formula  symmetry  system  method  remark  surface energy [J/m²]
MgW2N4  Pnnm  (110) face  r2SCAN  -  1.38
Cu6CdAl8ThO24  Pm-3  (211) surface  r2SCAN  may be polar  1.85
BaIrGa4  Pmma  (102) face  r2SCAN  perhaps lowered by a distortion  0.90
PtBe12  I4/mmm  (101) face  r2SCAN  -  1.68
PtGe2O6  P21/c  (010) face  r2SCAN  -  1.50
Na2AgZn2TaO6  C2/m  (110) face  r2SCAN  -  0.82
LiMgOF  P-6m2  (0001) face  r2SCAN  -  0.54
BaCu3Al2  Cmmm  (131) face  r2SCAN  perhaps lowered by a distortion  0.82